Calculated properties

Compound; Symmetry; System; Functional; Remark; Result
MoS₂; -; lattice Mo atom given an initial recoil energy, 2H polytype, 6-fold S-coordinated, 150-atom supercell at 0 K, r2SCAN+rVV10 lattice constants, recoil along [-0.32 1 -0.68 -0.47], 16° from the nearest bond direction, impact parameter 0.7 Å to the S atom 2.3 Å ahead, single trajectory at a 22.6 eV recoil; r2SCAN molecular dynamics; -; "excess potential energy over the defect-free crystal at t = 69.69 fs 16.12 eV; excess potential energy over the defect-free crystal at t = 100.7 fs 16.55 eV; excess potential energy over the defect-free crystal at t = 154.67 fs 17.27 eV; excess potential energy over the defect-free crystal at t = 228.66 fs 18.00 eV; excess potential energy over the defect-free crystal at t = 339.07 fs 16.41 eV; excess potential energy over the defect-free crystal at t = 513.51 fs 14.78 eV"
hydroxylated wurtzite ZnO(10-10), with 3.0 terminal OH, 3.0 bridging OH and 3.0 H2O per nm²; -; etch step *Zn + *OH + HBr(g) → *Zn-Br + H2O(g) (HBr turning OH into H2O), 1.34 nm² slab model; rev-vdW-DF2//r2SCAN+rVV10; "not checked against measurements; no saddle was found"; overall activation barrier including desorption (largest uphill energy difference from any state to a later one) 0.44 eV
(0001) face of beta-Si₃N₄ carrying 6.0 NH₂ and 6.0 NH groups per square nanometer; -; etch step (*N)2(*NH)Si(CH3) + HF(g) → (*N)2(*NH)SiF + CH4(g) (HF replacing CH3), 1.50 nm² slab model; HSE06-D3(BJ)//r2SCAN+rVV10 with a CCSD(T) cluster correction; not checked against measurements; "pre-reaction adsorption energy (negative = favorable) -0.71 eV; reaction energy from separated reactants to separated products -1.76 eV; final-state energy relative to the separated reactants (products still adsorbed) -1.91 eV; E_des of the gaseous product 0.15 eV"
SiH₃CH₃* → SiH₂CH₃* + H* on Ru/Si-terminated CsCl-type RuSi(110) with 13.4 O/nm² preadsorbed; -; lateral cell area: 0.97 nm²; harmonic transition-state theory on rev-vdW-DF2; "this method missed its lab check on clean surfaces' barriers; the surface itself rearranges; the layer rearranges into a lower form than its reference; it may split as it lands; the layer has a lower arrangement that the search missed; counts from the reactant's rearranged layer; the top may be too high, as its layer is in a higher form than the reactant's; may include a further rebuilding of the surface; the barrier may be too low, as DFT didn't follow the whole path"; "log10 of the forward rate constant in s⁻¹ at 200 °C -4.1; log10 of the forward rate constant in s⁻¹ at 300 °C -1.5; log10 of the forward rate constant in s⁻¹ at 400 °C 0.3"
3C-SiC; -; beryllium-on-silicon substitution (Be_{Si}), 3C polytype, charge 0, spin 1, about C2v symmetry, nucleus: Si with 4 C at 1.87 to 1.90 Å, 1.87 Å from the atom with the most spin, mean of 2 alike; r2SCAN on HSE06 geometries; -; Voronoi atomic spin population ρ 0.005 electrons
a single Sb adatom on W(110), with half a layer of O in threefold hollows (2×1); -; unreacted with the surface; RPBE; the same calculation in r2SCAN+rVV10 missed its lab check; E_b = E_slab + E_atom − E_slab+atom 2.66 eV
wurtzite Al₀.₆₇Sc₀.₃₃N(0001) film sandwiched between Ti-terminated TiN(111) electrodes under short-circuit conditions; -; 8 cation planes thick, ordered alloy with zigzag chains of the rarer cation, rock-salt TiN strained to fit the film, abrupt single-domain model, polarized from bottom to top, with one added H atom in the layer of cation plane 5 from the bottom, one per 55 Å², neutral cell, planes counted from the interface that the polarization points away from; r2SCAN+rVV10; "not checked against measurements; the electrode is strained by up to 5.6%"; "Bader charge averaged over the cations in cation plane 1 2.14 e; Bader charge averaged over the cations in cation plane 2 2.23 e; Bader charge averaged over the cations in cation plane 3 2.23 e; Bader charge averaged over the cations in cation plane 4 2.23 e; Bader charge averaged over the cations in cation plane 5 2.23 e; Bader charge averaged over the cations in cation plane 6 2.22 e"
InGaZnO4 (R3m) with Zr on 4% of the In sites (4.9×10²⁰ cm⁻³); -; crystal with Ga and Zn in separate layers, periodic array of neutral dopants, at the undoped r2SCAN lattice, no spin-orbit coupling; TASK on r2SCAN geometries; not checked against measurements; "Ē_d − E_V of the lowest Zr d level in the CB 4.84 eV; lower band edge of the lowest Zr d resonance in the conduction band, referenced to the valence band maximum 4.64 eV; lowest CB-resonant Zr d band top above the valence-band top 5.05 eV; occupation of the first Zr d level within the conduction band 0.0 %; share on Zr of the lowest Zr d level in the conduction band 55 %"
Cr at the coincidence interface between Cu(111) and bcc Ta(110); -; areal solute density 1/0.78 nm⁻², commensurate 14:10 surface cells, θ = 10.2°, ε(Ta) = 3.1%, -2.7%; GGA-PBEsol; "the same calculation in r2SCAN missed its lab check; an idealized interface, with no sites tried inside the Ta; the conductor would break within itself first"; Δ(2γ_int) per solute atom in the Rice-Wang model, solute on the Cu fracture surface (negative = embrittling) 0.41 eV
the gas-phase ion-pair formation e⁻ + Ge(NH2)(dmamp) → Ge(dmamp)⁺ + NH2⁻ + e⁻; -; dmamp: 1-dimethylamino-2-methyl-2-propoxo; r2SCAN-D4//ωB97X-D3(BJ); not checked against measurements; reaction threshold energy from thermochemistry at 0 K 8.03 eV
gas-phase ion-pair formation e⁻ + MnCp(C2Me2)(CO) → MnCp(CO)⁻ + MeC≡CMe⁺ + e⁻; -; C2Me2: 2-butyne; r2SCAN-D4//ωB97X-D3(BJ); "not checked against measurements; a ground state's spin is unsure"; reaction threshold energy from thermochemistry at 0 K 9.64 eV
reaction Ni(dmap)2* → Ni(CH3N(CH3)CH2C(CH3)O)(dmap)* + H* on Al/Ni-terminated NiAl(110) precovered with 4.9 C2H5 per nm²; -; 1.64 nm² cell, dmap: 1-dimethylamino-2-propoxide; RPBE//rev-vdW-DF2; "the barrier may be too high, as the path starts above the reactants' lowest state; it binds differently on the clean surface"; transition-state destabilisation relative to the clean surface, both energies referenced to the gas (positive = less stable) 1.32 eV
α-Al₂O₃; R3̄c, no. 167; nickel interstitial (Niᵢ), charge +1, spin 1/2, about Ci symmetry, nucleus: Al with 6 O at 1.83 to 1.99 Å, 3.7 Å from the atom with the most spin, mean of 2 alike; r2SCAN on HSE06 geometries; -; "²⁷Al C_Q -3.71 MHz; Voronoi atomic spin population ρ -0.001 electrons"
α-cristobalite SiO₂(101) surface with 4.9 single silanol groups per nm²; -; "band of the antisymmetric Hf-Cl stretch of Cl bonded to Hf (mixed with the skeletal bend at Si bonded to four O; 2 modes per cell) at the reacting site after the step Si-O-H* + HfCl4 → Si-O-HfCl3* + HCl (earlier: SiCl4 binds at O-H and loses Cl as HCl, then H2O replaces the grafted group's Cl with OH, releasing HCl (three times)), A_cell = 1.6 nm²"; GGA-PBEsol; "not checked against measurements; the product may have lower forms; less sure, as it couples to atoms that were held; rough, from few k-points"; per-cell infrared absorption intensity summed over x and y in the surface plane 120 km/mol
ZrSi₂ thermal ALD on ZrSi₂(021), Si-terminated (axes c < a < b), Zr(N(CH₃)₂)4 dose followed by SiH₄ dose; -; doses: 10 Pa for 2 s then 100 Pa for 10 s, with 5 s purges; a mean-field microkinetic model on rev-vdW-DF2 (worse than guessing on published processes); "this model missed its lab check; growth from the precursor alone may be false; the model has no sink for the precursor's carbon, so any that stays limits growth; no growth of ZrSi2, with solid C favoured; that may be false, as this functional puts deposition too far uphill; the precursor alone deposits more if its residues can form a compound; not yet steady"; "net Si gain per ALD cycle at a substrate temperature of 300 °C 0.29 atoms/nm²; net Zr gain per ALD cycle at a substrate temperature of 300 °C 0.14 atoms/nm²"
bare InAs(110); -; "reaction GaCl3(g) → GaCl2* + Cl* (dissociative adsorption; GaCl2 goes to the As atom and Cl to the In atom) at two bonded surface atoms (bare In and bare As), lateral cell area of 1.57 nm²"; RPBE//r2SCAN+rVV10; not checked against measurements; "adsorption energy prior to reaction, negative for binding -1.10 eV; reaction energy from separated reactants to product -0.55 eV"
cubic CaF₂; -; diffusion of the Be_{Ca}-V_{Ca} complex, path: the lowest for long-range travel, charge -2; HSE; not checked against measurements; "lowest principal value of the elastic dipole difference, saddle point minus orientation-averaged ground state (positive = expansive) -3.3 eV; ΔP_2 (ΔP_1 ≤ ΔP_2 ≤ ΔP_3), principal values of the saddle-point elastic dipole minus the orientation-averaged ground-state dipole, positive = expansive 4.9 eV; highest principal value of the activation elastic dipole tensor (saddle point minus orientation-averaged ground state, positive for expansion) 12.4 eV"
indium on the arsenic site near the HfO₂/indium-terminated InAs(001) interface; -; interface 1 (HfO₂ on the upper cation-terminated (001) face of InAs), 8.2 Å into InAs, bonded to 4 In; HISS; "one site in one model; one charge is only metastable; includes a wider rearrangement of the stack; not converged with the cell's size; its depth differs with its charge; the same calculation in HSE06 missed its lab check"; Fermi level position above the InAs VBM where the stable charge state changes between +4 and +2 -0.05 eV
reaction chd* → cyclo[CH2CHCHCHCHCH]* + H* on Rh(111) precovered with 1.9 (Cp) per nm²; -; 1.57 nm² cell, chd: 1,3-cyclohexadiene; rev-vdW-DF2; this method missed its lab check on clean surfaces' barriers; transition-state energy relative to the adsorbed reactant 0.35 eV
a single Mg adatom at an A step (with a square microfacet) of Au(111); -; -; r2SCAN+rVV10; "this method missed its lab check on metal adatoms; the adatom is metastable, as it's lower once it enters or rearranges the surface"; adsorption energy at the base of the step, with respect to an isolated atom (negative means binding) -3.107 eV
SiO₂ on Si₀.₅Ge₀.₅(001) pseudomorphic to Si; -; Si dangling bond (backed by two Si and one Ge, a centre of the Pb family) with N in place of the Si near the interface, 0.9 Å from interface 1 on the Si₀.₅Ge₀.₅ side; r²SCAN; "one site in one model; not checked against measurements"; passivation reaction energy (negative if exothermic) exchanging atoms with N2 molecules and Si (Fermi level at mid-gap of Si0.5Ge0.5) -1.57 eV
monoclinic HfO₂; -; magnesium–yttrium complex (Mg_{Hf}–Y_{Hf}), charge 0, spin 1/2, about C1 symmetry, nucleus: Y with 7 O at 2.16 to 2.39 Å, part of the defect, 3.23 Å from the atom with the most spin; DD-PBE0 on HSE06 geometries; the isotropic part lacks core polarization; "isotropic part of the ⁸⁹Y hyperfine tensor -0.68 MHz; anisotropic ⁸⁹Y hyperfine parameter b (A∥ = a + 2b) -0.81 MHz"
amorphous Ga-Zn oxide (Ga:Zn = 1:1); -; "Zn atom (neighbours O at 1.85, 1.92 and 1.95 Å; nearest metal Ga at 2.64 Å; 2.34 Å from the defect) at an O vacancy (charge +2; the missing O was bonded to 1 Ga and 3 Zn; nearest metals Ga at 2.1 Å, Zn at 2.2 Å, Zn at 2.3 Å, Zn at 2.4 Å and Zn at 3.7 Å)"; r²SCAN; "not checked against measurements; a learned potential made the glass; without the cell's charged background, about 0.2 eV higher per unit of positive charge; with the core hole its sign may differ"; "ΔE_B(Zn 1s, initial state) with respect to the pristine-film Zn average 1.64 eV; ΔE_B(Zn 1s, initial state) with respect to the same site in the defect-free cell 1.34 eV"
a-InGaO (In:Ga = 1:5); -; "O atom (bonded to 1 In and 2 Ga; to 2 In and 2 Ga without the defect; 3.73 Å from the defect) at an O vacancy holding one H (charge -1; as H on metal; the missing O was bonded to 1 In and 2 Ga; nearest metals In at 1.9 Å, Ga at 2.0 Å, Ga at 2.8 Å, Ga at 3.5 Å and Ga at 3.6 Å)"; LAK on r2SCAN geometries; "such values missed their lab check; a learned potential made the glass; it may ionize in a larger cell; metals trap two of the electrons, and in HSE06 such forms are almost never as stable as charge +1; the sign means little, as η is near 1"; ¹⁷O C_Q 3.56 MHz